Computed values

With r2SCAN meta-GGA, we obtain for Bi1 Ga4 Sn1 in F-43m, cubic a Ga 4s PDOS at E$_{F}$ (states/eV/Ga atom) of 0.12, a Ga 4p PDOS at E$_{F}$ (states/eV/Ga atom) of 0.25, a Sn 5s PDOS at E$_{F}$ (states/eV/Sn atom) of 0.071, a Sn 5p PDOS at E$_{F}$ (states/eV/Sn atom) of 0.41, a Bi 6s PDOS at E$_{F}$ (states/eV/Bi atom) of 0.025 and a Bi 6p PDOS at E$_{F}$ (states/eV/Bi atom) of 0.61. With r2SCAN+rVV10, we obtain for Au1 Ba1 K1 S2 in P2/c, monoclinic an E(VB) − E(VB−1) of 0.00 eV. Calculations on Ag1 Ba6 I3 Te2 in C2/m, monoclinic with r2SCAN+rVV10 yield an occupation n_4d per Ag atom of 9.9, a silver 4d band centre (filled states only, Fermi level at zero) of -4.92 eV, an occupation n_5p per Ba atom of 6.0, a barium 5p band centre (filled states only, Fermi level at zero) of -14.90 eV, an occupation n_5s per Te atom of 1.9 and a tellurium 5s band centre (filled states only, Fermi level at zero) of -11.70 eV. With r2SCAN+SOC, we obtain for Ag1 Cs1 S1 in Cmcm, orthorhombic a SOC-induced valence-band spin splitting of 0.00 meV, a spin-splitting parameter α of the valence band of 0.00 eV Å, a spin splitting Δ$_{CB}$ of 0.00 meV and a linear spin-splitting coefficient of the conduction band of 0.00 eV Å. Calculations on Ag2 Sn1 Sr3 in Cmmm, orthorhombic with r2SCAN meta-GGA yield a real part of the relative permittivity at 633 nm of -4.8 and an imaginary part of the dielectric function at 633 nm of 9.3. With r2SCAN meta-GGA, we obtain for Ba2 Cu3 Pd1 in Fmmm, orthorhombic a Ba 5d PDOS at E$_{F}$ (states/eV/Ba atom) of 0.49, a Pd 4d PDOS at E$_{F}$ (states/eV/Pd atom) of 0.16 and a Cu 3d PDOS at E$_{F}$ (states/eV/Cu atom) of 0.080. Calculations on Ac2 Li1 Na1 Te4 in P2/m, monoclinic with r2SCAN+rVV10 yield an electron effective mass at 10° from [10−1] of 0.42 m_e, an electron effective mass along the b axis of 0.46 m_e and an electron effective mass at 13° from [101] of 0.49 m_e. With r2SCAN meta-GGA, we obtain for K14Cd9Tl21 in P-62m a formation enthalpy of -0.18 eV per atom. With r2SCAN+rVV10, we obtain for Ce1 P2 Se6 Tl1 in P2$_{1}$/c, monoclinic an onset of opposite-spin states below the top of the valence band of 0.41 eV and an opposite-spin conduction band edge above the CBM of 0.60 eV. With r2SCAN meta-GGA, we obtain for Sr3Au3In8 in Immm a real part of the relative permittivity at 633 nm of -4.1 and an imaginary part of the dielectric function at 633 nm of 26. With r2SCAN meta-GGA, we obtain for Ba2CeTa2N6 in I4/mmm a calculated hydrostatic deformation potential of the lowest direct gap (dE/d ln V) of -2.21 eV and a bulk modulus under hydrostatic loading of 128 GPa. With r2SCAN+rVV10, we obtain for Cr1 S4 Se2 W2 in R3m, rhombohedral a net magnetic moment μ of 0.00 μ_B/atom. With r2SCAN+U shifted to the HSE06 gap, we obtain for Cr2 Mo1 O8 Pa1 in C2, monoclinic a n(0) of 2.48, an optical permittivity ε$_{opt}$ of 6.17, a refractive index n (λ = 589 nm) of 2.69, an optical birefringence (λ → ∞) of 0.144, a refractive-index anisotropy at 589 nm of 0.145 and an absorption threshold for vertical transitions at α = 1 μm⁻¹ of 2.36 eV. Calculations on As1 Pd5 Pt1 in P4/mmm, tetragonal with r2SCAN meta-GGA yield a 400–700 nm absorption cross section per volume of a sphere in water in the small-particle limit of 17 μm²/μm³ and a 700–1350 nm absorption cross section per volume of a sphere in water in the small-particle limit of 4.6 μm²/μm³. With r2SCAN meta-GGA, we obtain for Ge1 N2 Sn1 V4 in P-6m2, hexagonal a minimum V–N interatomic distance of 2.03 angstrom, a minimum V–Ge interatomic distance of 2.67 angstrom and a minimum V–Sn interatomic distance of 2.87 angstrom. Calculations on Hf3Ni4Sb2As2 in I-42m with r2SCAN+SOC yield a SOC-induced valence-band spin splitting of 31 meV, a spin-splitting parameter α of the valence band of 0.22 eV Å, a spin splitting Δ$_{CB}$ of 0.00 meV and a linear spin-splitting coefficient of the conduction band of 0.17 eV Å.